First-principles data

At the r²SCAN+rVV10 level, Y2PdAu3Ga4 [P-4m2] shows a formation energy per atom of -0.72 eV/atom.

According to r2SCAN meta-GGA, Al2AgCu4 [R3m] has a DOS near E$_F$ (about ±0.2 eV) of 0.257 states/eV per atom.

At the PET-MAD-S 1.6 (machine-learned potential) level, Mg6SnSiNF [F-43m] shows a wavenumber of the lowest-lying optical phonon at the Brillouin zone centre (negative if imaginary) of -47.27 cm⁻¹.

According to B1WC, ordered Si$_{0.5}$Sn$_{0.5}$ [P4$_1$22, no. 91] has a calculated E$_g$ of 0.65 eV.